First-principles data

triclinic C24H12F8I2N6O2 (space group #2) was studied in r2SCAN+rVV10 shifted to the HSE06 gap, where its n (λ = 589 nm, E at 23° to b) equals 1.74, its refractive index n at 37° from [100] (λ = 589 nm) equals 1.97 and its refractive index n at 55° from [100] (λ = 589 nm) equals 2.28.
CsNaMnCl4 (space group P21/m) was studied in r2SCAN+U+rVV10 shifted to the HSE06 gap, where its index of refraction along b at a wavelength of 589 nm equals 1.65, its refractive index n at 6° from [100] (λ = 589 nm) equals 1.66 and its refractive index at 589 nm approximately along c* equals 1.67.
monoclinic SrCuSbOSe2 (space group #11) was studied in r2SCAN shifted to the HSE06 gap, where its RI at 589 nm (42° from the c axis) equals 2.55, its refractive index n at 18° from [100] (λ = 589 nm) equals 4.13 and its index of refraction along b at a wavelength of 589 nm equals 4.32.
Within r2SCAN shifted to the HSE06 gap, La3EuHf4O14 (space group R-3m) is found to have an ordinary index no at 589 nm (E ⊥ c) of 2.00 and a refractive index for 589 nm light polarised parallel to the c-axis of 1.98.
C4H4ON2S (space group P-1) was studied in r2SCAN+rVV10 shifted to the HSE06 gap, where its refractive index n at 38° from [100] (λ = 589 nm) equals 1.58, its n (λ = 589 nm, E at 34° to b) equals 1.99 and its RI at 589 nm (39° from the c axis) equals 2.26.
Within r2SCAN shifted to the HSE06 gap, tetragonal ordered Mg0.4Zn0.6Se0.2S0.8 (space group #119) is found to have an ordinary index no at 589 nm (E ⊥ c) of 2.26 and a refractive index for 589 nm light polarised parallel to the c-axis of 2.25.
Within r2SCAN shifted to the HSE06 gap, Rb2B10O14(OH)4·H2O (space group P-1) is found to have a refractive index along the a axis at 589 nm of 1.50, a n (λ = 589 nm, E at 4° to b) of 1.52 and a refractive index at 589 nm approximately along c* of 1.56.
Within r2SCAN+rVV10 shifted to the HSE06 gap, rhombohedral PaNI (space group #166) is found to have an ordinary index no at 589 nm (E ⊥ c) of 2.33 and a refractive index for 589 nm light polarised parallel to the c-axis of 2.50.